Calculated properties

[PBEsol] NaHf4N5 (Immm): bulk resistivity at room temperature = 36.4 uOhm cm
[PBEsol] ZrNb3C4 (R-3m): bulk resistivity at room temperature = 26.0 uOhm cm
[r2SCAN] Ba3Pt7B2 (R-3m): bulk resistivity at room temperature = 27.7 uOhm cm
[r2SCAN] Ti₃AsN (No. 63): bulk resistivity at room temperature = 45.1 uOhm cm
[r2SCAN] rock salt hafnium nitride: bulk resistivity at room temperature = 15.6 uOhm cm; vs experiment: resistivity = 33 μΩ cm (cubic, 298 K)
[PBEsol] Sc₂GaAs (No. 63): bulk resistivity at room temperature = 38.0 uOhm cm
[r2SCAN] Zr₄GaC₂ (No. 63): bulk resistivity at room temperature = 38.1 uOhm cm
[r2SCAN] ordered Hf₀.₇₅Ti₀.₂₅N (No. 166): bulk resistivity at room temperature = 23.1 uOhm cm
[r2SCAN] Zr₄PdGa (No. 97): bulk resistivity at room temperature = 104.0 uOhm cm
[r2SCAN] Ti2Nb2C3 (C2/m): bulk resistivity at room temperature = 27.8 uOhm cm
[PBEsol] La₃AsS₂ (No. 71): bulk resistivity at room temperature = 16.6 uOhm cm
[PBEsol] BaPtAs2 (Cmcm): bulk resistivity at room temperature = 32.9 uOhm cm